Computed values

GaAl2P3 in Imm2, +1% biaxial strain in the (001) plane | DFT-PBEsol | d_max from Al to its first coordination shell: 2.375 Å | perpendicular strain ε⊥ along the (001) normal: -1.000 %
aluminium phosphate in P21, -2.4% biaxial strain parallel to (001) | hybrid DFT (HSE06) | d_max from Al to its first coordination shell: 1.737 Å | perpendicular strain ε⊥ along the (001) normal: 0.784 %